* LaIrGaSi [Cmcm]: MACE-MPA-0 (machine-learned potential) enthalpy of formation -0.87 eV/atom
* La2Al3LuO9 [P3m1]: DFT-PBEsol theoretical minimum direct band gap 3.002 eV